Formula	Symmetry	System	Functional	Calculated band gap [eV]
Si$_2$C$_3$	I-4m2	uniaxial strain ε = -2.4% along [001]	HSE06 hybrid DFT	2.17
silicon disulfide	P3$_2$21	-	DFT-LDA	2.05